V2RuIrRh8 (C2/m) was studied in SevenNet-0 (machine-learned potential), where its mean atomic volume equals 14.1 Å3/atom.
Zn2GeSiAs4 (P1) was studied in r²SCAN, where its mean atomic volume equals 22.2 Å3/atom.
Y2CN2O2 (P-3m1) was studied in PBEsol, where its mean atomic volume equals 13.7 Å3/atom.
Within PET-OMat-S (machine-learned potential), Y3GaSe4S2 (P1) is found to have a mean atomic volume of 25.3 Å3/atom.